Simulation summary

Zn3Se2Te (Cc) | PET-OMAD-S (machine-learned potential) | G_Hill 25.78 GPa | Young's modulus (Voigt–Reuss–Hill average) 67.16 GPa | Poisson's ratio from the Hill-averaged bulk and shear moduli 0.303 | longitudinal sound speed in the polycrystalline material 4.062 km s⁻¹ | polycrystalline transverse sound velocity 2.161 km s⁻¹ | Debye temperature from elastic wave velocities 248.7 K
monoclinic MgCdS2 (Cm, monoclinic), (010) slab, t_film = 6.1 Å | HSE06 | surface energy 0.5 J m⁻²
tetragonal Zn2SnGeAs4 (I-4, tetragonal), (100) slab, t_film = 8.6 Å | r2SCAN | ionisation energy 5.1 eV
B2 TiRu (Pm-3m, cubic), (110) slab, t_film = 10.8 Å | BLYP | theoretical bandgap 0.0 eV; vs experimental value: bulk TiRu (B2, Pm-3m): band gap 0 eV (a metal, no gap)
HfZr2S4Se2 (P3m1), V substituting for Hf, 1 in 4 | HSE06+D3(BJ) | theoretical HOMO-LUMO energy gap ΔEHL 0.000 eV | total magnetic moment per cell 1 Bohr magnetons | largest atomic spin magnetic moment 1.740 Bohr magnetons
Ti3Mo2Zn (P4/mmm) | PBEsol | compression modulus 152 GPa
monoclinic Pb4Sn4Se2Te5S (C2/m, monoclinic) | CAM-B3LYP | mean atomic volume 32 Å3/atom
β-Ge3N4 (P63/m) | r2SCAN+SOC | theoretical largest energy gap near the Fermi level 2.641 eV | theoretical HOMO-LUMO energy gap ΔEHL 2.641 eV
Ta3MoS7Se (R3m) | r2SCAN+D3(BJ) | DOS within ~0.4 eV of EF 0.487 states/eV per atom
Mg2SiO4 (Fd-3m), Mo substituting for Si, 1 in 8 | PBEsol | total magnetic moment per cell 2 Bohr magnetons | largest atomic spin magnetic moment 1.099 Bohr magnetons
monoclinic In2Ga2Te3S3 (Cm, monoclinic) | rev-vdW-DF2 | E_onset (α = 10 μm⁻¹) 1.548 eV | optical reflectance for 589 nm light 36.23 % | refractive index at a wavelength of 589 nm 3.738 | 589 nm extinction coefficient 1.000 | refractive index at a wavelength of 193 nm 1.411
monoclinic NiPd7B4 (Cm, monoclinic) | BEEF-vdW | DOS within ~0.4 eV of EF 0.298 states/eV per atom